crystal & symmetry & case & functional & remark & result \\
\hline
α-Al2O3 & R-3c & Hf on Al's site next to a vacancy of Al, charge 0, spin 1, about C1 symmetry, nucleus: Hf with 6 O at 1.90 to 2.25 Å, part of the defect, 3.48 Å from the atom with the most spin & PBEsol on HSE06 geometries & the isotropic part lacks core polarization & isotropic hyperfine coupling constant of ¹⁷⁷Hf -1.19 MHz; ¹⁷⁷Hf anisotropic hyperfine parameter b (A∥ = a + 2b) 0.02 MHz \\
bare In0.5Ga0.5As(110) & - & etch step *AsH + HF(g) → F (on 1 Ga) + *AsH-H (HF splitting its H-F bond; once the site has reacted with 1 HF), 1.46 nm² cell & r²SCAN+rVV10 & not checked against measurements; a lower path may exist; the alloy is an ordered stand-in & activation energy from the adsorbed state 1.46 eV; transition-state energy relative to the separated reactants 0.35 eV; E$_{a}$ (reverse) 0.41 eV \\